{"compound": "amorphous InGaZnO4 quenched at 3 K/ps", "system": "In atom (with a share of the trapped electrons; neighbours O at 2.09, 2.09 and 2.15 Å; nearest metal Ga at 2.62 Å; 3.93 Å from the defect) at interstitial H (charge -1; as a hydroxyl; nearest metals Ga at 2.2 Å, In at 2.5 Å, Zn at 2.6 Å, Ga at 2.7 Å and Ga at 2.8 Å)", "method": "HSE06 on r2SCAN geometries", "remark": "such values missed their lab check, which had only other elements; a learned potential made the glass; it may ionize in a larger cell; metals trap two of the electrons, and in HSE06 such forms are almost never as stable as charge +1; includes a lasting rearrangement of the glass", "¹¹⁵In quadrupole coupling C_Q (eQV_zz/h) [MHz]": -329, "asymmetry parameter η of the electric field gradient tensor": 0.75}